First-principles data

PBEsol on HSE06 geometries gives the F_O–In_Sn complex in rutile SnO2 in P42/mnm (charge +1, spin 1/2, about Cs symmetry, nucleus: In with 5 O at 2.06 to 2.29 Å and 1 F at 2.32 Å, part of the defect, 2.29 Å from the atom with the most spin) (remark: the isotropic part lacks core polarization) an A_iso(¹¹⁵In) of -58.4 MHz and a ¹¹⁵In dipolar hyperfine coupling T (A∥ = A_iso + 2T) of -1.28 MHz.
r²SCAN on HSE06 geometries gives the In_Ga–Mg_Ga complex in β-Ga2O3 (charge 0, spin 1/2, on the Ga site with 6 O at a mean 2.00 Å and the Ga site with 6 O at a mean 2.00 Å, about C1 symmetry, nucleus: In with 6 O at 2.08 to 2.20 Å, part of the defect, 4.8 Å from the atom with the most spin) (remark: the isotropic part lacks core polarization) an A_iso(¹¹⁵In) of -13.0 MHz and a ¹¹⁵In dipolar hyperfine coupling T (A∥ = A_iso + 2T) of 0.56 MHz.
DD-PBE0 on HSE06 geometries predicts that the Si_In–V_P complex in InP (charge +1, spin 1/2, about Cs symmetry, nucleus: In with 4 P at 2.54 to 2.61 Å, 4.03 Å from the atom with the most spin, mean of 2 alike) (remark: the isotropic part lacks core polarization) has an A_iso(¹¹⁵In) of 173 MHz and a ¹¹⁵In dipolar hyperfine coupling T (A∥ = A_iso + 2T) of 14.1 MHz.
r²SCAN on HSE06 geometries predicts that Mo on In's site in bixbyite In2O3 in Ia-3 (charge +1, spin 1, on the In site with 6 O at a mean 2.19 Å, about C2 symmetry, nucleus: In with 6 O at 2.17 to 2.27 Å, 3.38 Å from the atom with the most spin, mean of 2 alike) (remark: the isotropic part lacks core polarization) has an A_iso(¹¹⁵In) of 144 MHz and a ¹¹⁵In dipolar hyperfine coupling T (A∥ = A_iso + 2T) of 1.54 MHz.
PBEsol on HSE06 geometries gives In_C in C in Fd-3m (charge 0, spin 1/2, about C3v symmetry, nucleus: In with 12 C at 1.89 to 2.61 Å, part of the defect, 1.95 Å from the atom with the most spin) (remark: the isotropic part lacks core polarization) an A_iso(¹¹⁵In) of -119 MHz and a ¹¹⁵In dipolar hyperfine coupling T (A∥ = A_iso + 2T) of 133 MHz.
PBEsol on HSE06 geometries predicts that In_Hf in HfO2 in Pca21 (charge 0, spin 1/2, about C1 symmetry, nucleus: In with 7 O at 2.07 to 2.47 Å, part of the defect, 2.47 Å from the atom with the most spin) (remark: a lower, rearranged state exists; the electron may be partly the host's own; the isotropic part lacks core polarization) has an A_iso(¹¹⁵In) of -65.7 MHz and a ¹¹⁵In dipolar hyperfine coupling T (A∥ = A_iso + 2T) of 2.13 MHz.
PBEsol on HSE06 geometries predicts that In on Si's site next to Pt on Si's site in diamond cubic Si in Fd-3m (charge 0, spin 1/2, about Cs symmetry, nucleus: In with 3 Si at 2.54 to 2.55 Å and 1 Pt at 2.63 Å, part of the defect, 3.95 Å from the atom with the most spin) (remark: the isotropic part lacks core polarization) has an A_iso(¹¹⁵In) of -42.2 MHz and a ¹¹⁵In dipolar hyperfine coupling T (A∥ = A_iso + 2T) of 8.59 MHz.